Relaxed structures from a DFT study of an O vacancy near the interface of amorphous Hf0.5Zr0.5O2 on amorphous SiO2

They can include metastable forms and reference structures, such as a clean host or a free molecule. Learned potentials proposed many of the starting structures, and made any amorphous part.

A reaction's end (H2Hf20O149Si35Zr20), relaxed in r2SCAN:
226
Lattice="11 0 0 0 11 0 0 0 24.4819" pbc="T T T"
O 7.088 3.72 0.041
Hf 8.034 7.371 0.105
Si 8.027 2.391 0.16
Zr 3.304 10.77 0.245
O 0.77 8.693 0.449
O 1.206 3.302 0.551
O 7.058 1.283 0.913
Hf 4.319 7.595 0.919
O 9.336 2.814 1.06
Zr 10.624 4.683 1.146
O 6.239 7.995 1.184
O 1.586 0.271 1.287
Hf 10.805 10.3 1.256
O 9.069 8.751 1.352
O 8.697 5.898 1.496
Zr 7.307 10.128 1.46
O 3.999 0.886 1.883
O 3.422 9.27 1.914
O 9.103 0.181 1.978
Zr 2.253 2.144 2.08
O 0.645 5.943 2.308
O 4.234 3.36 2.487
O 3.436 6.713 2.503
Hf 5.705 1.957 2.719
O 0.243 9.115 2.948
O 5.884 10.822 2.931
O 0.262 1.638 3.005
O 7.418 3.021 2.974
Hf 9.305 1.941 3.1
O 9.833 4.171 3.216
Hf 7.887 4.999 3.2
Hf 1.688 7.665 3.299
O 7.568 9.126 3.268
O 1.732 3.62 3.437
Zr 9.369 8.258 3.391
Zr 3.747 10.482 3.541
O 5.958 5.476 3.634
Zr 3.948 5.025 3.673
O 2.591 1.056 3.955
O 8.364 6.649 4.336
O 8.247 0.627 4.354
Zr 0.384 5.041 4.381
O 10.955 7.155 4.479
O 2.753 8.805 4.562
O 5.387 1.723 4.658
O 2.206 6.034 4.663
Zr 6.751 10.102 4.862
Hf 1.168 2.049 5.013
O 10.036 2.404 5.212
O 4.75 10.18 5.241
O 9.264 9.1 5.304
O 3.911 3.91 5.38
O 7.653 4.412 5.436
O 6.203 8.171 5.482
O 0.34 0.214 5.63
O 4.493 6.318 5.641
Zr 6.543 6.208 5.717
O 1.291 3.92 5.872
Zr 9.263 0.396 6.086
O 10.193 5.348 6.099
Hf 4.184 8.391 6.199
Zr 9.842 7.359 6.308
Hf 4.503 2.228 6.389
O 2.479 1.666 6.643
Zr 9.071 3.671 6.631
Hf 2.79 5.192 6.65
O 7.352 10.683 6.715
O 8.055 6.753 7.124
O 8.447 1.852 7.216
O 0.537 8.064 7.179
Zr 0.954 10.116 7.158
O 2.891 9.747 7.353
O 3.202 7.043 7.537
O 4.933 0.588 7.572
O 5.969 2.923 7.65
O 9.905 10.319 7.748
O 3.48 3.719 7.994
O 5.147 8.746 7.952
O 0.062 3.046 8.12
O 1.297 5.516 8.089
O 5.84 5.762 8.191
Zr 6.826 1.008 8.282
Zr 1.893 2.258 8.576
O 8.816 4.231 8.598
O 1.014 0.42 8.679
Hf 1.697 7.423 8.864
Hf 7.802 6.038 9.038
Hf 4.087 10.371 8.999
Hf 5.145 4.018 9.331
Zr 10.87 4.628 9.339
O 9.818 6.515 9.282
Hf 4.914 7.383 9.407
O 3.407 1.314 9.581
O 6.145 10.448 9.611
O 8.482 1.142 9.717
O 3.204 8.54 9.7
O 0.452 8.929 9.671
Zr 10.181 10.795 9.74
O 6.941 7.606 9.886
O 3.813 5.801 10.013
O 6.008 2.223 10.133
O 6.907 4.636 10.292
O 1.468 3.551 10.414
O 1.109 6.264 10.555
Hf 8.035 2.925 10.655
O 9.086 9.306 10.727
O 9.911 3.669 11.02
Zr 10.415 7.673 10.958
O 10.976 0.95 11.077
O 4.026 3.669 11.148
Zr 7.073 9.387 11.058
O 4.059 10.625 11.28
O 5.093 8.309 11.387
Hf 4.244 1.695 11.498
Hf 2.631 5.111 11.541
O 8.939 6.621 11.93
Hf 0.368 2.589 12.024
Si 4.198 9.356 12.27
O 7.307 10.913 12.256
O 2.426 1.699 12.482
O 7.899 2.442 12.526
O 0.411 7.802 12.624
O 5.461 1.619 13.032
O 2.804 9.03 13.014
O 1.09 4.331 13.113
O 3.479 6.024 13.106
O 7.266 8.202 13.062
Si 7.021 1.224 13.153
H 9.593 10.241 13.243
Si 8.389 7.031 13.369
O 5.216 9.735 13.508
H 10.03 10.735 13.585
O 0.34 1.694 13.829
Si 1.84 1.094 13.936
O 7.691 5.848 14.214
Si 0.092 7.667 14.187
Si 6.198 8.69 14.24
O 9.702 4.247 14.33
O 9.476 7.746 14.341
Si 2.13 9.764 14.328
Si 0.295 4.659 14.532
Si 4.32 6.099 14.48
O 5.375 7.353 14.574
O 7.472 0.946 14.682
O 5.046 4.647 14.664
O 0.536 6.238 14.794
O 0.85 8.916 14.876
O 2.767 1.8 15.059
Si 8.414 4.777 15.199
O 7.123 9.408 15.361
O 3.202 9.678 15.543
O 7.231 3.807 15.776
Si 7.764 10.861 15.82
O 0.712 3.9 15.89
O 3.481 6.319 15.87
Si 5.609 3.9 15.997
O 4.962 2.434 16.274
O 9.335 10.923 16.258
Si 3.433 1.95 16.52
O 9.117 5.48 16.473
O 0.403 1.439 16.936
Si 3.419 10.01 17.1
O 7.041 0.253 17.206
Si 0.95 2.973 17.186
O 5.085 4.78 17.277
Si 4.202 6.151 17.321
O 3.218 0.587 17.354
O 2.558 3.011 17.38
O 4.952 9.789 17.441
Si 10.086 0.66 17.503
O 5.3 7.29 17.65
O 2.529 9.036 18.023
Si 8.966 5.719 18.054
Si 6.223 10.324 18.221
O 9.219 1.812 18.275
O 7.642 6.524 18.346
O 3.078 6.403 18.465
O 0.224 3.467 18.559
O 10.235 6.561 18.574
O 7.005 8.99 18.701
O 10.416 10.569 18.659
O 8.774 4.328 18.836
Si 6.456 7.471 18.758
Si 9.743 3.09 19.134
Si 2.652 7.845 19.12
O 5.919 0.203 19.534
O 1.234 7.663 19.809
Si 10.7 7.249 19.953
O 5.958 7.057 20.247
Si 9.896 10.211 20.159
O 3.706 8.335 20.267
O 9.877 8.604 20.302
O 8.406 10.766 20.442
Si 6.982 0.475 20.714
O 9.673 2.825 20.746
O 7.186 2.061 20.858
O 10.491 6.182 21.165
Si 4.746 7.523 21.215
O 10.897 10.918 21.229
Si 8.345 2.818 21.691
O 3.927 6.271 21.827
O 7.801 4.295 22.047
O 6.325 10.93 22.076
O 5.391 8.479 22.372
O 1.062 7.51 22.648
Si 0.431 0.336 22.688
O 1.002 1.873 22.691
Si 10.675 6.605 22.725
O 5.211 4.218 22.78
O 2.6 4.113 22.884
Si 3.886 5.133 22.995
O 1.733 10.283 23.005
O 8.541 2.043 23.123
Si 6.125 9.728 23.103
Si 6.714 4.627 23.213
O 9.437 7.475 23.228
Si 1.964 2.813 23.621
O 6.816 6.167 23.596
Si 1.612 8.679 23.582
O 10.792 5.373 23.785
O 10.435 0.025 23.892
O 7.505 9.348 23.87
O 3.189 8.613 23.965
O 3.089 1.815 24.239
O 3.945 5.909 24.408
O 5.267 10.287 24.38

A reaction's end (H2Hf20O149Si35Zr20), relaxed in r2SCAN:
226
Lattice="11 0 0 0 11 0 0 0 24.4819" pbc="T T T"
O 7.068 3.675 0.082
Hf 8.048 7.341 0.105
Si 8.032 2.355 0.167
Zr 3.288 10.742 0.222
O 0.736 8.656 0.41
O 1.214 3.268 0.548
O 7.064 1.227 0.898
Hf 4.338 7.596 0.904
O 9.351 2.779 1.049
Zr 10.643 4.669 1.135
O 6.266 7.983 1.226
Hf 10.807 10.255 1.247
O 1.584 0.234 1.279
O 8.73 5.799 1.396
O 9.07 8.699 1.379
Zr 7.321 10.078 1.47
O 4 0.841 1.852
O 3.389 9.22 1.919
O 9.125 0.153 1.992
Zr 2.267 2.117 2.065
O 0.642 5.942 2.322
O 4.249 3.311 2.429
O 3.463 6.691 2.483
Hf 5.722 1.911 2.65
O 7.442 2.955 2.937
O 0.281 9.083 2.945
O 5.893 10.789 2.9
O 0.307 1.641 3.006
Hf 9.347 1.915 3.103
Hf 7.893 4.935 3.096
O 9.853 4.15 3.205
Hf 1.74 7.646 3.3
O 7.636 9.173 3.323
O 1.793 3.626 3.418
O 5.961 5.445 3.531
Zr 9.418 8.26 3.45
Zr 3.75 10.451 3.531
Zr 3.943 4.966 3.616
O 2.629 1.048 3.941
O 8.347 6.623 4.188
O 8.313 0.618 4.39
Zr 0.403 5.037 4.382
O 10.994 7.139 4.542
O 5.461 1.686 4.612
O 2.253 6.017 4.644
O 2.777 8.789 4.576
Zr 6.763 10.168 4.86
Hf 1.214 2.055 5.01
O 10.088 2.399 5.201
O 4.763 10.195 5.226
O 3.979 3.914 5.346
O 7.654 4.401 5.335
O 6.249 8.225 5.448
O 9.362 9.043 5.38
Zr 6.609 6.264 5.534
O 0.414 0.206 5.641
O 4.575 6.325 5.66
O 1.348 3.93 5.859
Zr 9.352 0.357 6.113
O 10.202 5.319 6.101
Hf 4.246 8.399 6.228
Hf 4.577 2.215 6.326
Zr 9.932 7.333 6.418
O 2.561 1.685 6.603
Zr 9.029 3.654 6.564
Hf 2.849 5.217 6.638
O 7.434 10.629 6.733
O 8.029 6.701 7.074
Zr 1.067 10.064 7.134
O 8.53 1.81 7.224
O 0.613 8.04 7.279
O 3.013 9.822 7.267
O 5.022 0.604 7.546
O 3.206 7.072 7.533
O 6.098 2.894 7.559
O 10.015 10.296 7.782
O 3.565 3.74 7.949
O 5.201 8.736 7.981
O 0.107 2.985 8.084
O 1.34 5.496 8.092
Zr 6.918 0.937 8.27
O 5.751 5.785 8.374
Zr 1.937 2.254 8.523
O 8.856 4.255 8.497
O 1.178 0.346 8.676
Hf 7.801 6.045 9.027
Hf 1.794 7.336 9.036
Hf 4.108 10.435 8.988
Hf 5.295 3.94 9.18
O 9.787 6.54 9.244
Zr 10.87 4.621 9.255
Hf 4.899 7.444 9.475
O 3.506 1.39 9.552
O 3.208 8.706 9.649
O 6.149 10.453 9.648
O 8.562 1.054 9.728
O 0.497 8.836 9.81
Zr 10.297 10.688 9.774
O 6.938 7.585 9.955
O 6.104 2.178 10.091
O 3.423 6.165 10.094
O 7.035 4.558 10.24
O 1.508 3.534 10.323
Hf 8.12 2.847 10.647
O 0.943 6.136 10.625
O 9.11 9.268 10.761
O 9.959 3.634 10.937
O 4.189 3.836 10.91
Zr 10.403 7.585 11.045
O 0.124 0.891 11.057
Zr 7.1 9.381 11.09
Hf 4.383 1.822 11.413
O 5.065 8.432 11.412
O 3.999 10.758 11.377
Hf 2.614 5.035 11.543
Hf 0.447 2.598 11.913
O 8.9 6.589 12.012
Si 4.166 9.457 12.336
O 7.332 10.88 12.318
O 2.668 2.428 12.442
O 8.008 2.381 12.517
O 0.367 7.754 12.75
O 5.541 1.71 12.99
O 0.887 4.329 13.078
O 3.449 5.908 13.139
O 7.206 8.178 13.103
O 2.818 8.947 13.074
Si 7.071 1.224 13.17
Si 8.335 7.022 13.441
H 2.966 0.34 13.565
O 5.188 9.785 13.586
O 0.655 1.699 13.715
Si 2.252 1.579 13.824
H 1.006 10.486 13.958
O 7.664 5.823 14.287
Si 0.013 7.484 14.297
Si 6.146 8.695 14.279
O 9.543 4.026 14.407
O 9.412 7.768 14.407
Si 1.957 9.47 14.384
Si 0.13 4.469 14.53
Si 4.267 6.075 14.518
O 5.302 7.357 14.591
O 7.462 0.956 14.713
O 5.007 4.642 14.783
O 0.277 6.022 14.861
O 2.863 2.132 15.183
O 1.005 8.407 15.153
Si 8.35 4.724 15.271
O 7.096 9.405 15.391
O 3.005 9.898 15.542
Si 7.748 10.857 15.843
O 0.645 3.736 15.865
O 7.164 3.821 15.921
O 3.387 6.335 15.877
Si 5.559 3.955 16.153
O 9.324 10.921 16.263
O 9.11 5.424 16.512
O 4.965 2.498 16.55
Si 3.41 2.083 16.699
O 0.384 1.403 17.065
Si 3.334 10.12 17.096
O 7.046 0.267 17.233
Si 0.873 2.961 17.251
Si 4.076 6.223 17.345
O 4.896 9.909 17.327
O 3.138 0.681 17.433
O 4.998 4.882 17.38
Si 10.023 0.653 17.544
O 2.465 3.094 17.545
O 5.143 7.398 17.655
Si 8.859 5.731 18.066
O 2.511 9.122 18.053
O 7.506 6.542 18.211
Si 6.146 10.363 18.197
O 9.136 1.827 18.268
O 2.941 6.468 18.476
O 0.087 3.531 18.558
O 10.094 6.607 18.606
Si 6.354 7.496 18.715
O 6.898 9.015 18.69
O 10.29 10.545 18.698
O 8.639 4.361 18.89
Si 9.622 3.115 19.134
Si 2.563 7.918 19.138
O 5.83 0.22 19.527
O 1.115 7.783 19.779
Si 10.609 7.281 19.969
O 5.889 7.052 20.206
Si 9.789 10.205 20.202
O 3.622 8.333 20.314
O 9.751 8.6 20.375
O 8.307 10.776 20.483
Si 6.875 0.474 20.731
O 9.579 2.81 20.738
O 7.078 2.058 20.905
O 10.483 6.171 21.153
Si 4.696 7.499 21.207
O 10.816 10.912 21.246
Si 8.273 2.799 21.704
O 3.906 6.225 21.81
O 7.76 4.28 22.091
O 6.217 10.895 22.083
O 5.375 8.418 22.379
O 1.071 7.484 22.616
Si 0.393 0.321 22.689
O 0.973 1.855 22.684
Si 10.694 6.567 22.714
O 5.182 4.189 22.831
O 2.58 4.089 22.878
Si 3.859 5.115 23
O 1.698 10.264 22.983
O 8.51 2.012 23.122
Si 6.101 9.676 23.108
O 9.449 7.419 23.235
Si 6.681 4.6 23.266
Si 1.95 2.783 23.607
Si 1.596 8.659 23.556
O 6.777 6.139 23.657
O 10.846 5.337 23.765
O 10.413 0.016 23.907
O 7.501 9.313 23.851
O 3.17 8.607 23.955
O 3.079 1.775 24.205
O 3.908 5.916 24.398
O 5.252 10.196 24.409

A reaction's end (H2Hf20O149Si35Zr20), relaxed in r2SCAN:
226
Lattice="11 0 0 0 11 0 0 0 24.4819" pbc="T T T"
O 7.076 3.731 0.048
Hf 8.027 7.383 0.121
Si 8.02 2.406 0.172
Zr 3.3 10.783 0.258
O 0.773 8.701 0.467
O 1.193 3.309 0.559
O 7.054 1.297 0.928
Hf 4.314 7.606 0.932
O 9.328 2.83 1.073
Zr 10.619 4.694 1.164
O 6.233 8.009 1.197
O 1.575 0.286 1.298
Hf 10.799 10.308 1.261
O 9.064 8.763 1.368
O 8.689 5.909 1.508
Zr 7.304 10.144 1.475
O 3.991 0.901 1.895
O 3.421 9.286 1.925
O 9.102 0.197 1.988
Zr 2.245 2.159 2.092
O 0.637 5.959 2.325
O 4.229 3.375 2.497
O 3.428 6.729 2.518
Hf 5.699 1.972 2.729
O 5.878 10.838 2.943
O 0.257 1.659 3.022
O 7.413 3.036 2.987
O 0.237 9.132 2.962
Hf 9.3 1.956 3.114
O 9.827 4.186 3.232
Hf 7.881 5.014 3.213
Hf 1.681 7.68 3.312
O 7.564 9.145 3.284
O 1.73 3.64 3.446
Zr 9.364 8.277 3.41
O 5.952 5.491 3.644
Zr 3.741 10.498 3.554
Zr 3.94 5.038 3.682
O 2.585 1.071 3.967
O 8.356 6.665 4.348
O 8.245 0.643 4.366
Zr 0.378 5.057 4.396
O 10.949 7.171 4.496
O 2.752 8.82 4.572
O 5.384 1.74 4.669
O 2.2 6.051 4.678
Zr 6.744 10.123 4.876
Hf 1.162 2.065 5.026
O 10.03 2.422 5.228
O 9.259 9.115 5.322
O 4.744 10.201 5.255
O 3.908 3.928 5.39
O 7.646 4.43 5.449
O 6.197 8.191 5.496
O 0.336 0.232 5.65
Zr 6.538 6.228 5.727
O 4.49 6.338 5.652
O 1.288 3.936 5.883
Zr 9.258 0.414 6.102
O 10.188 5.364 6.114
Hf 4.18 8.411 6.211
Zr 9.839 7.375 6.328
Hf 4.5 2.247 6.4
Zr 9.063 3.69 6.647
O 2.477 1.685 6.656
Hf 2.788 5.211 6.659
O 7.346 10.704 6.728
O 8.049 6.77 7.136
O 8.443 1.871 7.232
O 0.538 8.082 7.188
Zr 0.946 10.137 7.182
O 2.884 9.768 7.366
O 4.929 0.608 7.585
O 3.206 7.061 7.551
O 5.966 2.945 7.659
O 9.897 10.338 7.765
O 3.478 3.74 8.005
O 5.143 8.773 7.966
O 0.057 3.066 8.133
O 1.296 5.532 8.095
O 5.838 5.784 8.207
Zr 6.819 1.031 8.297
Zr 1.891 2.283 8.585
O 8.811 4.251 8.616
O 1.006 0.447 8.701
Hf 1.696 7.438 8.871
Hf 4.081 10.39 9.011
Hf 7.8 6.063 9.055
Hf 5.141 4.041 9.344
O 9.823 6.542 9.271
Zr 10.868 4.647 9.351
Hf 4.911 7.404 9.417
O 3.404 1.337 9.59
O 6.139 10.477 9.634
O 8.478 1.165 9.731
O 3.198 8.559 9.709
O 0.451 8.95 9.676
Zr 10.171 10.822 9.757
O 6.94 7.637 9.893
O 3.809 5.823 10.03
O 6.005 2.249 10.14
O 6.901 4.663 10.308
O 1.464 3.568 10.429
O 1.103 6.275 10.557
Hf 8.031 2.953 10.666
O 9.086 9.324 10.739
O 9.909 3.69 11.033
Zr 10.412 7.692 10.954
O 10.96 0.957 11.113
Zr 7.073 9.413 11.075
O 4.022 3.691 11.164
O 4.043 10.644 11.287
O 5.086 8.331 11.39
Hf 4.231 1.715 11.507
Hf 2.627 5.131 11.556
O 8.923 6.626 11.901
Hf 0.36 2.606 12.043
Si 4.189 9.374 12.274
O 7.355 10.925 12.288
O 2.418 1.719 12.496
O 7.892 2.471 12.535
O 0.425 7.791 12.615
O 5.463 1.618 13.023
O 7.249 8.205 13.047
O 2.799 9.047 13.024
O 1.081 4.349 13.136
O 3.471 6.043 13.127
Si 7.027 1.243 13.161
Si 8.376 7.037 13.341
O 5.216 9.755 13.506
O 0.33 1.708 13.844
Si 1.829 1.111 13.949
O 7.69 5.859 14.2
Si 0.087 7.681 14.174
Si 6.198 8.709 14.236
O 9.467 7.774 14.29
Si 2.118 9.785 14.333
O 9.7 4.266 14.366
Si 4.321 6.12 14.496
Si 0.293 4.679 14.558
O 5.376 7.375 14.582
O 7.452 0.982 14.699
O 5.044 4.666 14.677
O 0.519 6.264 14.814
O 0.821 8.948 14.855
O 2.761 1.814 15.071
Si 8.403 4.806 15.212
O 7.136 9.433 15.341
O 3.18 9.681 15.556
O 7.229 3.824 15.781
Si 7.765 10.887 15.821
O 0.714 3.929 15.921
O 3.5 6.344 15.898
Si 5.608 3.909 16.005
O 9.341 10.983 16.232
O 4.966 2.44 16.271
Si 3.438 1.96 16.527
O 9.066 5.544 16.487
H 9.219 8.269 16.622
O 0.418 1.452 16.947
Si 3.42 10.017 17.109
O 7.049 0.241 17.219
Si 0.96 2.986 17.205
O 5.084 4.774 17.294
Si 4.232 6.164 17.342
H 9.508 8.519 17.256
O 3.236 0.595 17.361
O 2.568 3.021 17.393
O 4.955 9.776 17.44
Si 10.094 0.673 17.498
O 5.368 7.268 17.66
O 2.53 9.054 18.046
Si 8.982 5.721 18.083
Si 6.217 10.323 18.232
O 9.23 1.806 18.294
O 3.118 6.433 18.491
O 7.71 6.553 18.492
O 0.235 3.464 18.584
O 10.3 6.485 18.602
O 10.416 10.565 18.644
O 6.993 9.002 18.748
O 8.77 4.304 18.81
Si 6.477 7.473 18.811
Si 9.749 3.087 19.147
Si 2.664 7.866 19.145
O 5.916 0.22 19.534
O 1.251 7.662 19.835
Si 10.719 7.232 19.966
Si 9.899 10.205 20.147
O 5.937 7.058 20.283
O 3.708 8.368 20.295
O 9.882 8.593 20.269
O 8.412 10.766 20.438
Si 6.987 0.477 20.713
O 9.672 2.841 20.761
O 7.191 2.061 20.865
O 10.492 6.188 21.193
Si 4.731 7.539 21.247
O 10.899 10.905 21.226
Si 8.341 2.827 21.702
O 3.899 6.293 21.852
O 7.788 4.302 22.054
O 6.332 10.927 22.074
O 5.386 8.486 22.405
Si 0.426 0.335 22.688
O 0.994 1.875 22.697
Si 10.67 6.621 22.748
O 1.058 7.522 22.665
O 5.2 4.238 22.786
O 2.588 4.122 22.897
Si 3.871 5.146 23.012
O 1.731 10.29 23.015
O 8.537 2.056 23.137
Si 6.123 9.742 23.118
Si 6.704 4.64 23.221
O 9.432 7.495 23.244
Si 1.951 2.818 23.63
O 6.815 6.178 23.607
Si 1.612 8.689 23.598
O 10.784 5.391 23.808
O 10.428 0.022 23.891
O 7.501 9.364 23.89
O 3.189 8.625 23.98
O 3.079 1.826 24.249
O 3.937 5.915 24.428
O 5.264 10.315 24.387

A reaction's end (H2Hf20O149Si35Zr20), relaxed in r2SCAN:
226
Lattice="11 0 0 0 11 0 0 0 24.4819" pbc="T T T"
O 7.104 3.726 0.088
Hf 8.033 7.366 0.143
Si 8.048 2.4 0.209
Zr 3.305 10.754 0.271
O 0.807 8.676 0.467
O 1.23 3.312 0.559
O 7.069 1.281 0.932
Hf 4.327 7.578 0.941
O 9.354 2.816 1.111
Zr 10.634 4.674 1.174
O 6.241 7.994 1.218
Hf 10.807 10.281 1.243
O 1.573 0.277 1.295
O 9.076 8.751 1.369
O 8.703 5.89 1.511
Zr 7.309 10.123 1.48
O 3.991 0.873 1.907
O 3.412 9.26 1.925
O 9.121 0.179 1.982
Zr 2.258 2.148 2.095
O 0.643 5.949 2.323
O 4.239 3.345 2.491
O 3.422 6.699 2.511
Hf 5.706 1.945 2.726
O 5.869 10.803 2.939
O 0.271 1.654 3.033
O 7.419 3.01 2.99
O 0.244 9.12 2.953
Hf 9.303 1.93 3.124
O 9.83 4.173 3.245
Hf 7.876 4.997 3.213
Hf 1.679 7.664 3.3
O 7.567 9.127 3.28
O 1.751 3.644 3.429
Zr 9.367 8.264 3.405
O 5.941 5.466 3.63
Zr 3.735 10.477 3.559
Zr 3.926 5.009 3.676
O 2.588 1.056 3.98
O 8.355 6.653 4.334
O 8.227 0.611 4.357
Zr 0.381 5.041 4.394
O 10.948 7.155 4.484
O 2.751 8.796 4.568
O 5.385 1.699 4.659
O 2.193 6.034 4.681
Zr 6.723 10.094 4.871
Hf 1.142 2.024 5.025
O 10.014 2.372 5.213
O 9.251 9.104 5.315
O 4.719 10.192 5.275
O 3.9 3.89 5.387
O 7.632 4.417 5.417
O 6.159 8.163 5.468
O 4.465 6.31 5.627
O 0.315 0.2 5.677
Zr 6.514 6.199 5.724
O 1.285 3.899 5.87
Zr 9.227 0.374 6.103
O 10.18 5.338 6.106
Hf 4.158 8.383 6.203
Zr 9.831 7.357 6.303
Hf 4.471 2.187 6.374
Zr 9.043 3.649 6.597
Hf 2.791 5.181 6.646
O 2.44 1.626 6.664
O 7.311 10.669 6.719
O 8.038 6.781 7.096
O 8.4 1.845 7.207
O 0.516 8.072 7.172
Zr 0.896 10.129 7.241
O 2.828 9.695 7.434
O 4.873 0.579 7.617
O 5.926 2.91 7.596
O 3.228 7.018 7.557
O 9.851 10.321 7.785
O 3.442 3.691 8
O 5.132 8.752 7.951
O 0.034 3.048 8.078
O 1.28 5.542 8.066
O 5.84 5.748 8.118
Zr 6.78 1.011 8.292
O 8.793 4.25 8.526
Zr 1.857 2.267 8.563
O 0.932 0.464 8.754
Hf 1.701 7.453 8.845
Hf 7.79 6.029 8.987
Hf 4.065 10.334 9.043
Hf 5.118 3.971 9.325
Zr 10.828 4.664 9.258
O 9.784 6.529 9.299
Hf 4.938 7.341 9.368
O 3.329 1.257 9.641
O 0.467 8.956 9.649
O 8.445 1.141 9.704
O 3.233 8.468 9.745
O 6.095 10.446 9.66
O 6.974 7.608 9.836
Zr 10.127 10.831 9.786
O 6.022 2.227 10.05
O 3.877 5.732 10.003
O 6.868 4.652 10.263
O 1.382 3.564 10.363
O 1.119 6.303 10.538
Hf 7.933 2.916 10.658
O 9.095 9.286 10.727
O 9.787 3.784 10.949
Zr 10.455 7.689 10.982
O 3.94 3.555 11.123
Zr 7.09 9.371 11.062
O 10.777 0.99 11.207
O 5.184 8.259 11.346
O 3.89 10.505 11.342
Hf 2.617 5.081 11.494
Hf 3.935 1.597 11.604
Hf 0.191 2.735 11.937
O 9.084 6.648 12.092
O 7.344 10.935 12.216
Si 4.241 9.22 12.252
O 2.138 1.629 12.527
O 7.764 2.483 12.534
O 0.443 8.019 12.635
O 5.346 1.531 12.954
O 1.087 4.425 13.006
O 3.523 5.904 13.035
Si 6.924 1.208 13.108
O 7.365 8.249 13.102
O 3.046 8.558 13.118
O 5.273 9.709 13.448
Si 8.516 7.131 13.502
O 0.077 2.228 13.862
Si 1.423 1.357 14.025
Si 0.209 7.733 14.198
Si 6.212 8.649 14.224
H 2.889 10.698 14.171
H 0.875 0.044 14.312
O 9.678 4.352 14.304
Si 4.356 6.028 14.398
O 7.763 6.018 14.403
O 5.393 7.29 14.446
O 9.603 7.91 14.437
Si 0.297 4.659 14.468
Si 2.634 9.304 14.514
O 5.094 4.594 14.597
O 7.33 0.915 14.65
O 0.566 6.246 14.697
O 2.563 1.965 14.994
O 1.16 8.805 14.972
Si 8.428 4.803 15.252
O 7.032 9.371 15.416
O 7.229 3.799 15.759
O 3.505 6.26 15.779
O 3.603 9.121 15.806
Si 7.564 10.875 15.84
O 0.743 3.982 15.88
Si 5.599 3.878 15.964
O 4.851 2.445 16.207
Si 3.326 1.921 16.416
O 9.098 10.977 16.377
O 9.177 5.338 16.575
O 0.214 1.516 16.869
O 3.123 0.42 16.967
O 6.658 0.278 17.111
Si 0.87 3.004 17.158
O 5.108 4.802 17.227
Si 4.239 6.188 17.232
Si 3.398 9.863 17.236
O 2.468 2.862 17.425
Si 9.956 0.72 17.54
O 5.323 7.368 17.492
Si 8.925 5.708 18.113
O 2.323 9.015 18.094
O 4.697 9.833 18.137
O 7.6 6.551 18.25
Si 6.161 10.392 18.35
O 9.128 1.853 18.381
O 3.143 6.438 18.399
O 0.15 3.518 18.528
O 10.17 6.58 18.622
Si 6.447 7.55 18.647
O 7.052 9.059 18.606
O 10.389 10.63 18.663
O 8.71 4.373 18.987
Si 2.608 7.797 19.143
Si 9.711 3.138 19.199
O 6.094 0.326 19.635
O 1.25 7.437 19.863
Si 10.685 7.213 20.002
O 5.918 7.155 20.13
Si 9.973 10.238 20.186
O 3.619 8.317 20.31
O 9.976 8.634 20.325
O 8.506 10.777 20.585
Si 7.113 0.541 20.841
O 9.767 2.883 20.814
O 7.299 2.127 20.955
O 10.415 6.173 21.219
Si 4.75 7.555 21.184
O 0.027 10.938 21.204
Si 8.454 2.885 21.779
O 4.019 6.265 21.831
O 7.892 4.352 22.139
O 6.399 0.001 22.173
O 5.424 8.536 22.307
Si 0.492 0.331 22.694
O 1.048 1.87 22.715
O 1.056 7.499 22.66
O 5.262 4.201 22.791
Si 10.662 6.605 22.765
O 2.649 4.109 22.89
Si 3.94 5.128 22.998
O 1.781 10.269 23.031
Si 6.141 9.743 23.12
O 8.628 2.081 23.193
Si 6.745 4.638 23.259
O 9.443 7.491 23.279
Si 2.005 2.818 23.64
O 6.797 6.182 23.634
Si 1.64 8.655 23.594
O 10.791 5.369 23.816
O 7.505 9.337 23.901
O 10.463 10.99 23.862
O 3.217 8.575 23.969
O 3.116 1.815 24.272
O 3.979 5.894 24.417
O 5.263 10.273 24.395
